Simulation summary

r²SCAN on HSE06 geometries gives a Mg-on-Ga substitution paired with a Zn-on-Ga substitution in beta-gallium oxide (C2/m) (charge -1, spin 1/2, on the Ga site with 4 O at a mean 1.84 Å and the Ga site with 6 O at a mean 2.00 Å, about C1 symmetry, nucleus: O with 1 Ga at 1.88 Å, 1 Zn at 1.99 Å and 1 Mg at 2.07 Å, with the most spin) a ¹⁷O NQCC of -9.94 MHz and a net spin within the atom's Voronoi cell of 0.700 electrons.

r²SCAN on HSE06 geometries gives Ga on Ti's site next to a vacancy of O in rutile TiO2 (P42/mnm) (charge +2, spin 1/2, about C1 symmetry, nucleus: O with 1 Ga at 2.02 Å and 2 Ti at 2.14 to 2.18 Å, with the most spin) a ¹⁷O NQCC of -12.1 MHz and a net spin within the atom's Voronoi cell of 0.817 electrons.

DD-PBE0 on HSE06 geometries predicts that a Nb-on-Hf substitution paired with an Y-on-Hf substitution in m-hafnium oxide (charge -1, spin 1/2, about C1 symmetry, nucleus: O with 3 Hf at 2.10 to 2.28 Å and 1 Nb at 2.22 Å, 2.22 Å from the atom with the most spin) (remark: the sign means little, as η is near 1) has a ¹⁷O NQCC of 1.10 MHz.

r²SCAN on HSE06 geometries gives Hf on Al's site next to a vacancy of O in alpha-Al2O3 (R-3c) (charge -1, spin 1, about C1 symmetry, nucleus: O with 4 Al at 1.86 to 1.98 Å, 3.23 Å from the atom with the most spin) (remark: the ground state is unsure) a ¹⁷O NQCC of 2.34 MHz and a net spin within the atom's Voronoi cell of 0.064 electrons.

PBEsol on HSE06 geometries gives Al on Y's site next to interstitial H in cubic Y2O3 (Ia-3) (charge +2, spin 1/2, on the Y site with 6 O at a mean 2.28 Å, about C1 symmetry, nucleus: O with 4 Y at 2.23 to 2.38 Å, 2.75 Å from the atom with the most spin) (remark: the sign means little, as η is near 1) a ¹⁷O NQCC of -2.01 MHz.

r²SCAN on HSE06 geometries predicts that a Ge-on-Zr substitution paired with the F interstitial in monoclinic zirconia (P21/c) (charge 0, spin 1/2, about C1 symmetry, nucleus: O with 1 O at 2.07 Å and 3 Zr at 2.21 to 2.25 Å, part of the defect and with the most spin) (remark: a lower, rearranged state exists) has a ¹⁷O NQCC of -8.50 MHz and a net spin within the atom's Voronoi cell of 0.585 electrons.

r²SCAN on HSE06 geometries predicts that a Co-on-Hf substitution in ordered Hf0.5Zr0.5O2 (Pc) (polar orthorhombic phase, Hf and Zr in alternate (001) planes, charge +1, spin 1, about C1 symmetry, nucleus: O with 1 Co at 1.85 Å and 2 Zr at 2.09 to 2.21 Å, 1.85 Å from the atom with the most spin) (remark: a lower, rearranged state exists; the ground state is unsure) has a ¹⁷O NQCC of -6.48 MHz and a net spin within the atom's Voronoi cell of 0.046 electrons.

r²SCAN on HSE06 geometries gives a Fe-on-Mg substitution in MgO (magnesium oxide) (charge 0, spin 2, about C2h symmetry, nucleus: O with 5 Mg at 2.10 to 2.12 Å and 1 Fe at 2.12 Å, 2.12 Å from the atom with the most spin, mean of 2 alike) a ¹⁷O NQCC of -0.87 MHz and a net spin within the atom's Voronoi cell of 0.072 electrons.

r²SCAN on HSE06 geometries predicts that a C-on-Si substitution paired with a S-on-O substitution in low quartz (silica) (charge -1, spin 1/2, about C1 symmetry, nucleus: O with 1 C at 1.36 Å and 1 Si at 1.63 Å, 1.36 Å from the atom with the most spin) (remark: a lower, rearranged state exists) has a ¹⁷O NQCC of -9.09 MHz and a net spin within the atom's Voronoi cell of 0.088 electrons.

DD-PBE0 on HSE06 geometries predicts that a F-on-O substitution paired with Si on the Hf site in hafnon (hafnium silicate) (charge +2, spin 1/2, about C1 symmetry, nucleus: O with 1 Si at 1.64 Å and 2 Hf at 2.15 to 2.23 Å, 2.55 Å from the atom with the most spin) (remark: the sign means little, as η is near 1) has a ¹⁷O NQCC of -2.11 MHz.